DFT results

According to r2SCAN+rVV10, without spin-orbit coupling, averaged at 300 K, over all directions, KScS2 in R-3m has a mean hole mass of 0.73 mₑ.
According to r2SCAN, averaged at 300 K, over all directions, Al4CON2 in Pmn21 has a mean hole mass of 1.38 mₑ.
At the r2SCAN, without spin-orbit coupling, averaged at 300 K, over all directions level, MgCdO2 in R-3m, no. 166 shows a mean hole mass of 1.34 mₑ.
According to r2SCAN+rVV10, averaged at 300 K, ZrMo2O8 in C2/c, no. 15 has a mean hole mass of 3.47 mₑ.
According to r2SCAN, without spin-orbit coupling, averaged at 300 K, over all directions, In2SnTe in I-42d, no. 122 has a mean hole mass of 0.46 mₑ.
According to r2SCAN+D4, without spin-orbit coupling, averaged at 300 K, IrSbTe in P2_13, no. 198 has a mean hole mass of 0.32 mₑ.
At the r2SCAN+rVV10, without spin-orbit coupling, averaged at 300 K, over all directions level, Cd5Te4Se in I-4, no. 82 shows a mean hole mass of 0.64 mₑ.
According to r2SCAN, averaged at 300 K, over all directions, CaGe4O9 in P321, no. 150 has a mean hole mass of 11.75 mₑ.